DFT results

With GGA-PBEsol, we obtain for Fe2Co3Ge (space group P-3m1) a refractive index at 193 nm of 1.778.
Calculations on AlRuO3 (space group Pm-3m) with revTPSS yield a refractive index at 193 nm of 1.952 and an extinction coefficient k at 193 nm of 2.116.
With GGA-PBEsol, we obtain for ScAuGa intermetallic (space group P-6m2) (remark: doubtful: two programs disagree under PBEsol) a refractive index at 193 nm of 1.282.
With GGA-PBEsol, we obtain for PdK2F3Cl (space group Amm2) (remark: doubtful: two programs disagree under PBEsol) a refractive index at 193 nm of 0.880.
Calculations on inverse perovskite Sr3GeO (space group Pnma) (at 6 GPa) with HSE yield a refractive index at 193 nm of 1.353 and an extinction coefficient k at 193 nm of 1.365.
Calculations on Ge2SeS3 (space group Pmc21) with SG4 yield a refractive index at 193 nm of 1.258 and an extinction coefficient k at 193 nm of 2.155.
With r²SCAN, we obtain for Hf2N2Se (space group Immm) (remark: doubtful: two programs disagree under PBEsol) a refractive index at 193 nm of 1.976.
Calculations on HfGeO4 (space group Cmmm) with r²SCAN (remark: doubtful: two programs disagree under PBEsol) yield a refractive index at 193 nm of 2.849.
Calculations on SnC6Si (space group Amm2) (+2% uniaxial strain along [010]) with mBEEF yield a refractive index at 193 nm of 1.038 and an extinction coefficient k at 193 nm of 0.907.
With r²SCAN, we obtain for SnSb2O6 (space group C2/c) a refractive index at 193 nm of 1.961 and an extinction coefficient k at 193 nm of 1.067.
With GGA-PBEsol, we obtain for Ga4AlP5 (space group I-4m2) (remark: doubtful) a refractive index at 193 nm of 1.132.
With GGA-PBEsol, we obtain for AuCuPdSn intermetallic (space group Ama2) (remark: doubtful: two programs disagree under PBEsol) a refractive index at 193 nm of 1.427.
With GGA-PBEsol, we obtain for ZrAg5 intermetallic (space group P4/mmm) (remark: doubtful: two programs disagree under PBEsol) a refractive index at 193 nm of 0.982.
Calculations on La5As4Bi (space group I4/mmm) (-3% uniaxial strain along [110]) with r²SCAN (remark: doubtful) yield a refractive index at 193 nm of 1.631.
With GGA-PBEsol, we obtain for HfAg5 intermetallic (space group P4/mmm) (remark: doubtful: two programs disagree under PBEsol) a refractive index at 193 nm of 0.985.
Calculations on Fr2KAlCl6 (francium potassium aluminum chloride) (space group Fm-3m) with GGA-PBEsol yield a refractive index at 193 nm of 2.295, an extinction coefficient k at 193 nm of 0.193, a directionally averaged long-wavelength refractive index of 1.698 and an optical birefringence (extraordinary minus ordinary) of 0.000.
Calculations on Rh5GaAs (rhodium gallium arsenide) (space group P4/mmm) (on the lattice of Pt5GaAs) with GGA-PBEsol (remark: doubtful: two programs disagree under PBEsol) yield a refractive index at 193 nm of 1.415.
With MVS, we obtain for PdIn2F5 (palladium indium fluoride) (space group P4/mmm) a refractive index at 193 nm of 0.966 and an extinction coefficient k at 193 nm of 1.317.
With LAK, we obtain for Sr2Pt4Si3 (strontium platinum silicide) (space group I-4m2) (-3% biaxial strain in the (100) plane) a refractive index at 193 nm of 1.542 and an extinction coefficient k at 193 nm of 1.601.
With GGA-PBEsol, we obtain for LaBiS (lanthanum bismuth sulfide) (space group P4/nmm) a refractive index at 193 nm of 1.490 and an extinction coefficient k at 193 nm of 2.328.
Calculations on Ga3In3PSb5 (space group Pmm2) with GGA-PBEsol (remark: doubtful) yield a refractive index at 193 nm of 0.566.
Calculations on Pd4Ag5 intermetallic (space group C2/m) with GGA-PBEsol (remark: doubtful: two programs disagree under PBEsol) yield a refractive index at 193 nm of 0.923.
Calculations on Fr2TeCl6 (space group Fm-3m) with GGA-PBEsol yield a refractive index at 193 nm of 1.435, an extinction coefficient k at 193 nm of 0.133, a directionally averaged long-wavelength refractive index of 1.845 and an optical birefringence (extraordinary minus ordinary) of 0.000.
Calculations on InPS3 (space group Immm) with GGA-PBEsol yield a refractive index at 193 nm of 1.760, an extinction coefficient k at 193 nm of 1.825 and a directionally averaged long-wavelength refractive index of 2.893.